Simulation summary

crystal & case & functional & remark & bond cleavage energy at 0 K [eV] \\
\hline
gas-phase dissociation WF5(NEtMe) → WF5 + NEtMe & - & B2GP-PLYP-D3(BJ)//ωB97X-D3(BJ) & not checked against measurements & 3.34 \\
the gas-phase dissociation CH2=CHCN → CH2CCN + H & parent molecule: acrylonitrile & PBE0-D3(BJ)//ωB97X-D3(BJ) & not checked against measurements & 4.26 \\
loss of one S atom from S(OH) to give OH in the gas phase & - & B2GP-PLYP-D3(BJ)//ωB97X-D3(BJ) & not checked against measurements & 3.18 \\
removal of one oxygen atom from an isolated CoO$_2$ molecule to leave CoO & - & PBE0-D3(BJ)//ωB97X-D3(BJ) & not checked against measurements; a ground state's spin is unsure & 3.50 \\
gas-phase dissociation MoPhF5 → MoPhF4 + F & - & ωB97M-V//ωB97X-D3(BJ) & not checked against measurements & 2.89 \\
the gas-phase dissociation SiHEt → SiH + C2H5 & - & r²SCAN-D4//ωB97X-D3(BJ) & not checked against measurements & 2.74 \\
gas-phase dissociation SeMe(iPr) → Se(iPr) + CH3 & - & CCSD(T)//ωB97X-D3(BJ) & not checked against measurements & 2.64 \\
gas-phase dissociation GaCl2(OtBu) → GaCl2 + OtBu & - & PBE0-D3(BJ)//ωB97X-D3(BJ) & not checked against measurements & 3.55 \\
the gas-phase dissociation GeCl3(NH2) → GeCl2(NH2) + Cl & - & B2GP-PLYP-D3(BJ)//ωB97X-D3(BJ) & not checked against measurements & 3.84 \\
the gas-phase dissociation SnI4 → SnI3 + I & - & ωB97M-V//ωB97X-D3(BJ) & not checked against measurements & 2.20 \\
gas-phase dissociation RuCp → Ru + Cp & - & CCSD(T)//ωB97X-D3(BJ) & not checked against measurements; some of this molecule's thresholds have a large triples correction; an atom's spin-orbit lowering may be too small & 3.41 \\
gas-phase dissociation nPrCHO → nPr + HCO & parent molecule: butanal & r²SCAN-D4//ωB97X-D3(BJ) & not checked against measurements & 3.27 \\
loss of CO from RuCl(CO) to give RuCl in the gas phase & - & PBE0-D3(BJ)//ωB97X-D3(BJ) & not checked against measurements; a ground state's spin is unsure & 2.02 \\
gas-phase dissociation GaH(OEt) → GaH + OEt & - & ωB97M-V//ωB97X-D3(BJ) & not checked against measurements; a structure keeps a stray imaginary mode & 2.19 \\
removal of one hydrogen atom from an isolated HfH$_2$F$_2$ molecule to leave HfHF$_2$ & - & r²SCAN-D4//ωB97X-D3(BJ) & not checked against measurements & 3.32 \\
gas-phase dissociation TeMe(vinyl) → Te(vinyl) + CH3 & - & B2GP-PLYP-D3(BJ)//ωB97X-D3(BJ) & not checked against measurements & 2.18 \\
gas-phase dissociation SiH2(NEt2)2 → SiH(NEt2)2 + H & - & r²SCAN-D4//ωB97X-D3(BJ) & not checked against measurements & 3.71 \\
gas-phase dissociation AlCl2(OSiMe3) → AlCl(OSiMe3) + Cl & - & ωB97M-V//ωB97X-D3(BJ) & not checked against measurements & 5.12 \\
gas-phase dissociation GeMe2(tBu) → GeMe2 + tBu & - & B2GP-PLYP-D3(BJ)//ωB97X-D3(BJ) & not checked against measurements; a structure keeps a stray imaginary mode & 1.77 \\
gas-phase dissociation Rh(EtCp) → Rh + EtCp & - & PBE0-D3(BJ)//ωB97X-D3(BJ) & not checked against measurements; a ground state's spin is unsure; an atom's spin-orbit lowering may be too small & 3.00 \\
the gas-phase dissociation Si(SiMe3)Cl2 → Si(SiMe3)Cl + Cl & - & PBE0-D3(BJ)//ωB97X-D3(BJ) & not checked against measurements & 3.92 \\
gas-phase dissociation GeHMe2 → GeMe2 + H & - & r²SCAN-D4//ωB97X-D3(BJ) & not checked against measurements; a structure keeps a stray imaginary mode & 2.43 \\
removal of one oxygen atom from an isolated SbO$_2$Cl molecule to leave SbOCl & - & ωB97M-V//ωB97X-D3(BJ) & not checked against measurements & 2.04 \\
gas-phase dissociation Ti(OEt)4 → Ti(OEt)3 + OEt & - & ωB97M-V//ωB97X-D3(BJ) & not checked against measurements; a structure keeps a stray imaginary mode & 3.85 \\